hcp Ru(0001) / 12.3 C atoms nm⁻² / hcp Ru(0001), listed from the bottom up, close-packed rows parallel / DFT (PBEsol) (remark: the same calculation in r2SCAN missed its lab check; an idealized interface) / lowest work of separation over all cuts 5.19 J/m2
ZnO, V_Zn defect, charge -1, spin 1/2, about Cs symmetry, nucleus: Zn with 4 O at 1.89 to 2.02 Å, 5.18 Å from the atom with the most spin, mean of 2 alike / DD-PBE0 on HSE06 geometries (remark: the isotropic part lacks core polarization) / a_iso(⁶⁷Zn) -1.03 MHz / Zn-67 anisotropic HFCC A_dip (A∥ = A_iso + 2A_dip) 0.16 MHz
wurtzite GaN containing 33.3 at.% indium relative to total cations, stress-free, one quasi-random Ga32In16N48 cell, uniform polarization reversal through the layered hexagonal structure / DFT (PBEsol) (remark: the same calculation in r2SCAN+rVV10 missed its lab check; real films switch at far lower fields) / Ec (intrinsic, max. path slope, forward) 35.3 MV/cm / Ec,int from the path's maximum slope, backward direction 35.6 MV/cm
Ir(111), with a quarter layer of O in fcc hollows (2×2), surface Ir atom (bonded to 9 Ir, and to O of the adsorbate; 1.2 Å below the adsorbate-free surface's top heavy atom) beside intact adsorbed MoO2Cl2, coverage 0.98 per nm² / PBEsol ΔSCF on r2SCAN+rVV10 geometries (remark: its lab check passed, but had no case like this; a bond of the surface opens) / Fermi-referenced Ir 4f7/2 XPS binding energy calibrated to a single measured peak 60.92 eV / binding energy offset of the iridium 4f7/2 photoemission peak from the substrate's own peak 0.11 eV
the reaction MoO2Br2* + H* → MoO2Br* + HBr* on Si-terminated Mo3Si(110) / harmonic transition-state theory on r2SCAN+rVV10//rev-vdW-DF2 (remark: the same calculation in rev-vdW-DF2 missed its lab check on barriers; only an estimate, as no saddle converged) / log10 of the forward rate constant in s⁻¹ at 200 °C, per site at unit coverages -3.0 / log10 of the forward rate constant in s⁻¹ at 300 °C, per site at unit coverages 0.2 / log10 of the forward rate constant in s⁻¹ at 400 °C, per site at unit coverages 2.5 / log10 of the site-normalized backward rate constant in s⁻¹ at unit coverages, 300 °C 8.4
β-LiPb [Pm3̄m], (001) top surface, current along [100], single crystal with fully diffuse surfaces / PBEsol + a Boltzmann size-effect model (remark: not checked against measurements; its bulk resistivity comes from a calculation that missed its lab check; the phonons aren't converged; the lattice has imaginary phonons at 295 K in one or more functionals) / film resistivity ρ at t = 5 nm, T = 295 K 16.8 uOhm cm / film resistivity ρ at t = 10 nm, T = 295 K 14.7 uOhm cm / film resistivity ρ at t = 20 nm, T = 295 K 13.6 uOhm cm
the gas-phase reaction Ru(acnac)2 → Ru(acnac) + acnac, acnac: 4-methylamino-3-penten-2-onato / a collision-limit estimate on ωB97M(2)//PBE0-D3(BJ) (remark: not checked against measurements) / upper limit of log10 k∞ (k∞ in s⁻¹) at 200 °C -28.0 / upper limit of log10 k∞ (k∞ in s⁻¹) at 300 °C -19.3 / upper limit of log10 k∞ (k∞ in s⁻¹) at 400 °C -13.2
fluorine-passivated Si(100)-2×1 surface with one fluorine atom on each dimer atom, etch step (*Si)2(*SiF)SiF + F2(g) → (*Si)2SiF2 + *SiF2 (F2 breaking the Si-Si dimer bond; biaxially strained by +2%), 1.23 nm² cell / r2SCAN+rVV10 / ZPE(product) − ZPE(separated reactants) 0.09 eV